Calculated properties

r²SCAN gives tetragonal calcium iron germanide CaFeGe (P4/nmm) a volume of 20 Å³/atom.